DFT results

ZnNiY2 (P4/mmm)
functional: HSE
theoretical band gap: 0.00 eV

Zr4Pt2NiPd (Pm), +1.6% biaxial strain in the (001) plane, other dimensions held
functional: r2SCAN+rVV10
theoretical band gap: 0.00 eV

RuCo4Al5 (Cmmm)
functional: DFT-LDA
density of states within about 0.2 eV of the Fermi level: 0.299 states/eV per atom

Pd2CoMo (P4/mmm)
functional: EAM (force field)
remark: without LO-TO splitting
highest zone-center phonon: 228 cm-1

21R-silicon carbide, external pressure of 6 GPa
functional: GGA-PBEsol
electron effective mass: 0.50 m_e
measured: SiC (α, wurtzite, P63mc) at ambient pressure: electron mass = 0.6 m_e

YGaIn2N4 (Amm2)
functional: PET-OMat-S (machine-learned potential)
bulk modulus: 117 GPa

Pt7Ge (Fm-3m), +2% uniaxial strain along [110], other dimensions held
functional: PET-OMat-S (machine-learned potential)
energy relative to the unstrained cell: 5.027 meV/atom
uniaxial stress, positive in tension: 4.809 GPa

PdK2S2 (Cmc21)
functional: PET-OMAD-S (machine-learned potential)
remark: without LO-TO splitting
highest zone-center phonon: 323 cm-1

Ga3Ca3Si2SbO14 (P321)
functional: HSE
remark: doubtful
hole mass (harmonic mean over directions): 4.140 m_e

NiCo3 (P63/mmc), external pressure of 8 GPa
functional: optB86b-vdW+SOC
magnetic moment: 1.34 μB/atom

PtSn2TiS8 (Cm), external pressure of 1 GPa
functional: r2SCAN+rVV10
lattice constant a: 23.13 Å
lattice constant b: 3.566 Å
lattice constant c: 6.214 Å
density: 4.949 g/cm³
mean distance to the nearest neighbour: 2.445 Å
shortest distance from Pt to its first shell of neighbours: 2.392 Å

Na6BaAs (R-3m), in the unit cell of BaNa6Sb
functional: LAK
density of states within about 0.2 eV of the Fermi level: 0.426 states/eV per atom

CuCsC2 (P42/mmc)
functional: HSE
theoretical band gap: 3.01 eV

ScAuSn (P-6m2)
functional: PET-MAD-S 1.6 (machine-learned potential)
remark: without LO-TO splitting
highest zone-center phonon: 186 cm-1

ZrSiSe4 (I41/a)
functional: DFT-LDA
density of states within about 0.4 eV of the Fermi level: 0.195 states/eV per atom

Sn2CdO2Cl2 (C2/m)
functional: r2SCAN+rVV10
mean distance from the Cl site to its 2 nearest neighbours: 2.632 Å